## Si(CH3)2(N(C(CH3)(NCH3))(CH3)) on Ru(0001)
rev-vdW-DF2 results
shortest adsorbate-to-substrate N–Ru bond distance: 2.13 angstrom
shortest adsorbate-to-substrate C–Ru bond distance: 2.25 angstrom
shortest adsorbate-to-substrate Si–Ru bond distance: 2.40 angstrom
maximum C–N bond distance in the adsorbate: 1.48 angstrom
C–C bond distance in the adsorbate: 1.51 angstrom
N–Si bond distance in the adsorbate: 1.91 angstrom